HfZrPd₂Cu₂Al₂ [#115] by PET-OMAD-S (machine-learned potential) → shear modulus (Hill average) 30.18 GPa, Young's modulus (Hill average) 84.58 GPa, elastic constant C11 189.2 GPa, elastic constant C12 109.1 GPa, elastic constant C13 129.2 GPa, elastic constant C33 169.3 GPa
CdLu₂SiO₆ [#148] by GGA-PBEsol → shear modulus (Hill average) 55.41 GPa, Young's modulus (Hill average) 147.3 GPa, elastic constant C11 293.1 GPa, elastic constant C12 151.1 GPa, elastic constant C13 64.33 GPa
Li₂MgHgN₂ [#160] by GGA-PBEsol → shear modulus (Hill average) 47.42 GPa, Young's modulus (Hill average) 121.8 GPa, elastic constant C11 152.6 GPa, elastic constant C12 39.41 GPa, elastic constant C13 83.88 GPa, elastic constant C33 129.4 GPa
Nb3CoAl3Si2 [P-62m] by MACE-MPA-0 (machine-learned potential) → shear modulus (Hill average) 72.63 GPa, Young's modulus (Hill average) 193.2 GPa, elastic constant C11 247.5 GPa, elastic constant C12 151.5 GPa, elastic constant C13 151.7 GPa, elastic constant C33 309.8 GPa
Ca2MgSbAs [Cmc21] by PET-OMat-S (machine-learned potential) → shear modulus (Hill average) 22.92 GPa, Young's modulus (Hill average) 57.38 GPa, Poisson's ratio (Hill average) 0.252, longitudinal speed of sound in a polycrystal 4.360 km/s, transverse speed of sound in a polycrystal 2.512 km/s, elastic Debye temperature 275.0 K
CaSn₂Br₆ [#166] by rVV10 → shear modulus (Hill average) 8.34 GPa, Young's modulus (Hill average) 21.76 GPa, elastic constant C11 35.48 GPa, elastic constant C12 13.01 GPa, elastic constant C13 13.13 GPa
Al₃As₂Sb [#44] by N12 → shear modulus (Hill average) 38.41 GPa, Young's modulus (Hill average) 96.79 GPa, Poisson's ratio (Hill average) 0.260, Vickers hardness (empirical estimate) 5.800 GPa, longitudinal speed of sound in a polycrystal 5.423 km/s
CdIn2SnAs4 [I-42m] by PET-OMAD-S (machine-learned potential) → shear modulus (Hill average) 25.73 GPa, Young's modulus (Hill average) 66.60 GPa, elastic constant C11 76.49 GPa, elastic constant C12 43.13 GPa, elastic constant C13 42.77 GPa, elastic constant C33 75.15 GPa
ScAlN₂ [#47] by PET-OMAD-S (machine-learned potential) → shear modulus (Hill average) 162.2 GPa, Young's modulus (Hill average) 391.1 GPa, Poisson's ratio (Hill average) 0.206, longitudinal speed of sound in a polycrystal 10.16 km/s, transverse speed of sound in a polycrystal 6.181 km/s, elastic Debye temperature 950.7 K
Sc₂In₂GaN₅ [#160] by GGA-PBEsol → shear modulus (Hill average) 105.5 GPa, Young's modulus (Hill average) 269.1 GPa, elastic constant C11 373.3 GPa, elastic constant C12 133.5 GPa, elastic constant C13 101.3 GPa
Be₂Zn₃Se₃TeS [#8] by PET-OMat-S (machine-learned potential) → shear modulus (Hill average) 34.30 GPa, Young's modulus (Hill average) 86.57 GPa, Poisson's ratio (Hill average) 0.262, longitudinal speed of sound in a polycrystal 4.730 km/s, transverse speed of sound in a polycrystal 2.686 km/s, elastic Debye temperature 320.6 K
CdVO₃ [#63] by PET-OMat-S (machine-learned potential) → shear modulus (Hill average) 22.32 GPa, Young's modulus (Hill average) 62.10 GPa, Poisson's ratio (Hill average) 0.391, longitudinal speed of sound in a polycrystal 5.491 km/s, transverse speed of sound in a polycrystal 2.320 km/s, elastic Debye temperature 304.1 K
YAlO3 [P3m1] by MACE-MPA-0 (machine-learned potential) → shear modulus (Hill average) 43.48 GPa, Young's modulus (Hill average) 111.0 GPa, elastic constant C11 259.8 GPa, elastic constant C12 105.3 GPa, elastic constant C13 29.02 GPa, elastic constant C33 73.82 GPa
KRhSe2 [R3m] by PET-OMAD-S (machine-learned potential) → shear modulus (Hill average) 27.20 GPa, Young's modulus (Hill average) 70.24 GPa, elastic constant C11 107.8 GPa, elastic constant C12 44.60 GPa, elastic constant C13 35.39 GPa, elastic constant C33 71.49 GPa
Hg3Zn4Se7 [R3] by PET-OMat-S (machine-learned potential) → shear modulus (Hill average) 20.54 GPa, Young's modulus (Hill average) 54.06 GPa, elastic constant C11 81.69 GPa, elastic constant C12 34.90 GPa, elastic constant C13 29.81 GPa, elastic constant C33 88.19 GPa
KMgSbCl6 [P312] by GGA-PBEsol → shear modulus (Hill average) 6.36 GPa, Young's modulus (Hill average) 16.83 GPa, elastic constant C11 33.93 GPa, elastic constant C12 19.63 GPa, elastic constant C13 10.73 GPa
LuAlCO [P63mc] by PET-MAD-S 1.6 (machine-learned potential) → shear modulus (Hill average) 112.0 GPa, Young's modulus (Hill average) 273.0 GPa, elastic constant C11 302.1 GPa, elastic constant C12 62.10 GPa, elastic constant C13 108.5 GPa, elastic constant C33 301.6 GPa
MgVPO₂F₈ [#8] by HSE06+D3(BJ) (remark: doubtful: the cell is unstable against strain in DFT) → shear modulus (Hill average) 8.29 GPa, Young's modulus (Hill average) 21.68 GPa, Poisson's ratio (Hill average) 0.308
CrGaNb2O8 [C2/m] by SevenNet-0 (machine-learned potential) → shear modulus (Hill average) 34.62 GPa, Young's modulus (Hill average) 90.93 GPa, highest zone-centre vibration of the computed cell 893.6 cm⁻¹, Poisson's ratio (Hill average) 0.313, longitudinal speed of sound in a polycrystal 5.305 km/s, transverse speed of sound in a polycrystal 2.766 km/s
Au₄Se₄Br₃Cl [#1] by PET-OMAD-S+D3(BJ) (machine-learned potential) → shear modulus (Hill average) 11.57 GPa, Young's modulus (Hill average) 30.62 GPa, highest zone-centre vibration of the computed cell 311.6 cm⁻¹, energy of mixing from AuSeCl and AuSeBr in the P-1 structure 0.919 meV/atom, Poisson's ratio (Hill average) 0.323, longitudinal speed of sound in a polycrystal 2.392 km/s
BeHgS₂ [#160] by PET-OMAD-S (machine-learned potential) → shear modulus (Hill average) 28.98 GPa, Young's modulus (Hill average) 76.29 GPa, Poisson's ratio (Hill average) 0.316, longitudinal speed of sound in a polycrystal 4.260 km/s, transverse speed of sound in a polycrystal 2.208 km/s, elastic Debye temperature 275.2 K
TaNbW₆ [#123] by PET-OMat-S (machine-learned potential) → shear modulus (Hill average) 107.3 GPa, Young's modulus (Hill average) 283.9 GPa, elastic constant C11 405.0 GPa, elastic constant C12 208.7 GPa, elastic constant C13 184.3 GPa, elastic constant C33 430.7 GPa
Ga2AlP2As [Cm] by PET-OMAD-S (machine-learned potential) → shear modulus (Hill average) 41.56 GPa, Young's modulus (Hill average) 105.1 GPa, Poisson's ratio (Hill average) 0.264, Vickers hardness (empirical estimate) 6.276 GPa, longitudinal speed of sound in a polycrystal 5.698 km/s, transverse speed of sound in a polycrystal 3.228 km/s
Sc₇GaN₈ [#65] by GGA-PBEsol → shear modulus (Hill average) 150.3 GPa, Young's modulus (Hill average) 364.8 GPa, Poisson's ratio (Hill average) 0.214, longitudinal speed of sound in a polycrystal 9.372 km/s, transverse speed of sound in a polycrystal 5.654 km/s